First-principles data

β-carborundum, chromium replacing carbon, defect charge +2, spin moment 2 μ<sub>B</sub>, off-center Cr in a vacancy-interstitial-like configuration
functional: DFT (PBEsol)
remark: from a small supercell, whose images affect the defect strongly; the force constants are rough; sensitive to a small gap between the defect's levels
stretching force constant between Cr and C (the 2 nearest C among the neighbors of Cr and of its starting site): 8.6 eV/Å²
stretching force constant between Cr and C (the 3rd nearest C among the neighbors of Cr and of its starting site): 8.7 eV/Å²
stretching force constant between Cr and Si (the 2 nearest Si among the neighbors of Cr and of its starting site): 11.7 eV/Å²
stretching force constant between Cr and Si (the 3rd nearest Si among the neighbors of Cr and of its starting site): 10.8 eV/Å²
stretching force constant between Cr and Si (the 4th nearest Si among the neighbors of Cr and of its starting site): 7.3 eV/Å²
stretching force constant between Cr and Si (the 5th to 6th nearest Si among the neighbors of Cr and of its starting site): 6.2 eV/Å²